formula & case & theory & remark & energy of the heaped or upright form less the flat-lying form [eV] \\
\hline
4-atom Mn cluster on the TiN(111) surface terminated with a monolayer of NH substituting for the next N layer & no reaction with the surface & PBEsol & the same calculation in r2SCAN+rVV10 missed its lab check; rests on an intact structure that is metastable against reacting with the surface; an idealized termination & 0.30 \\
Rh_5 cluster adsorbed on Mo(110) & no reaction with the surface & PBEsol & the same calculation in r2SCAN+rVV10 missed its lab check & 2.52 \\
Ag2 cluster adsorbed on clean alpha-Al$_{2}$O$_{3}$(0001) & no reaction with the surface & PBEsol & the same calculation in r2SCAN+rVV10 missed its lab check; the flat form isn't level & 0.76 \\
Rh6 adsorbed on clean wurtzite ZnO(10$\bar{1}$0) & no reaction with the surface & r2SCAN+rVV10 & this method missed its lab check; rests on an intact structure that is metastable against reacting with the surface; the program warned about an electronic state; the flat form isn't level & -0.53 \\
a 6-atom Cu cluster on monolayer 1T-PtSe2 & unreacted with the surface & PBEsol & the same calculation in r2SCAN+rVV10 missed its lab check & 0.10 \\
Ag_2 cluster on monolayer WSe$_{2}$ & no reaction with the surface & PBEsol & the same calculation in r2SCAN+rVV10 missed its lab check & 0.00 \\
2-atom Co cluster on CH$_{3}$-terminated Si(111), with one CH$_{3}$ per top-layer Si atom & no reaction with the surface & HSE06+D3(BJ)//r2SCAN+rVV10 & the same calculation in r2SCAN+rVV10 missed its lab check; may include a change of the surface itself; an atom lies within the surface; a much lower form may have been missed; the flat form isn't level & 2.80 \\
4-atom Au cluster on θ-TaN(0001) with a full layer of NH in the sites of the next N & no reaction with the surface & RPBE & the same calculation in r2SCAN+rVV10 missed its lab check; a larger cell may hold a lower, longer shape; an idealized termination & -0.18 \\
6-atom Pt cluster on bare β-Mo$_{2}$N(001) & no reaction with the surface & PBEsol & the same calculation in r2SCAN+rVV10 missed its lab check & 0.56 \\
cluster of 5 Zn atoms on the bare AlN(10$\bar{1}$0) surface & no reaction with the surface & PBEsol & the same calculation in r2SCAN+rVV10 missed its lab check & 0.55 \\
cluster of 4 Ti atoms on the bare ZrN(100) surface & no reaction with the surface & PBEsol & the same calculation in r2SCAN+rVV10 missed its lab check; its magnetic state differs between methods & 2.88 \\
Ir4 cluster adsorbed on clean alpha-MoO$_{3}$(010) & no reaction with the surface & HSE06+D3(BJ)//r2SCAN+rVV10 & the same calculation in r2SCAN+rVV10 missed its lab check; an atom lies within the surface; rests on an intact structure that is metastable against reacting with the surface; the program warned about an electronic state & 0.04 \\
Mo_5/graphene & no reaction with the surface & r2SCAN+rVV10 & this method missed its lab check & -1.88 \\
a 3-atom Au cluster on bare β-Si3N4(0001) & unreacted with the surface & PBEsol & the same calculation in r2SCAN+rVV10 missed its lab check; the surface is metastable, as it has a lower form; the flat form isn't level & 0.80 \\
Cu_3 on the (101) face of α-cristobalite SiO$_{2}$, single silanol number 4.9 OH/nm² & no reaction with the surface & r2SCAN+rVV10 & this method missed its lab check; may include a change of the surface itself & 0.19 \\
Mo_6 cluster adsorbed on Ag(111) & no reaction with the surface & r2SCAN+rVV10 & this method missed its lab check; rests on an intact structure that is metastable against reacting with the surface; the program warned about an electronic state & -0.10 \\